* Zn3Sn3Sb5P (space group Cm): r2SCAN density 5.532 g/cm³, mean distance to the nearest neighbour 2.608 Å, lattice constant a 7.563 Å, lattice constant b 13.11 Å, lattice constant c 7.637 Å, β of the conventional cell 109.1 °
* Tl2BaPtO4 (space group I-4m2): r2SCAN density 9.439 g/cm³, mean distance to the nearest neighbour 2.252 Å, lattice constant a 6.400 Å, lattice constant c 6.916 Å, mean distance from the Tl site to its first shell of neighbours 2.773 Å
* Y$_3$GeS$_2$ (space group P-3m1): r2SCAN density 4.891 g/cm³, mean distance to the nearest neighbour 2.808 Å, lattice constant a 4.029 Å, lattice constant c 9.746 Å, mean distance from the Y site to its 6 nearest neighbours 2.838 Å
* PtNiO$_4$ (space group P2/m): r2SCAN+D3(BJ) density 8.203 g/cm³, mean distance to the nearest neighbour 1.903 Å, lattice constant a 4.260 Å, lattice constant b 2.954 Å, lattice constant c 5.113 Å, β of the conventional cell 90.52 °
* ordered SnS$_{0.5}$Se$_{1.5}$ (space group C2): r2SCAN density 4.425 g/cm³, mean distance to the nearest neighbour 2.483 Å, lattice constant a 11.88 Å, lattice constant b 6.108 Å, lattice constant c 6.019 Å, β of the conventional cell 119.5 °
* Pd2In3 (space group P-3m1), -1.2% uniaxial strain along [0001]: r2SCAN density 9.299 g/cm³, mean distance to the nearest neighbour 2.735 Å, longest distance from In to its first shell of neighbours 3.284 Å, mean transverse strain 0.442 %
* Hf$_2$Nb$_2$CN$_3$ (space group Pmmm): PBEsol density 11.18 g/cm³, mean distance to the nearest neighbour 2.205 Å, lattice constant a 3.145 Å, lattice constant b 4.468 Å, lattice constant c 6.310 Å, mean distance from the Nb site to its 6 nearest neighbours 2.231 Å
* WMo$_2$STe$_2$Se$_3$ (space group Cm): r2SCAN+rVV10 density 7.528 g/cm³, mean distance to the nearest neighbour 2.530 Å, lattice constant a 17.40 Å, lattice constant b 3.358 Å, lattice constant c 7.084 Å, β of the conventional cell 106.4 °
* Cs$_2$Ag$_2$TiTe$_4$ (space group C222): r2SCAN density 5.253 g/cm³, mean distance to the nearest neighbour 2.956 Å, lattice constant a 6.578 Å, lattice constant b 15.25 Å, lattice constant c 6.555 Å, mean distance from the Ag site to its 4 nearest neighbours 2.807 Å
* BiFeO$_3$ (space group R-3c): r2SCAN density 8.630 g/cm³, mean distance to the nearest neighbour 2.078 Å, lattice constant a 5.602 Å, lattice constant c 13.29 Å, mean distance from the Bi site to its 12 nearest neighbours 2.793 Å; vs experimental value: BiFeO3 (R3c): density 8.4 g/cm³
* CuIn$_3$P$_2$Se$_2$ (space group P-4m2): r2SCAN density 5.179 g/cm³, mean distance to the nearest neighbour 2.505 Å, lattice constant a 4.158 Å, lattice constant c 11.64 Å, mean distance from the In site to its 4 nearest neighbours 2.576 Å
* RbH2I (space group Pmmn): r2SCAN+D3(BJ) density 3.267 g/cm³, mean distance to the nearest neighbour 1.916 Å, lattice constant a 5.095 Å, lattice constant b 5.413 Å, mean distance from the Rb site to its 2 nearest neighbours 3.121 Å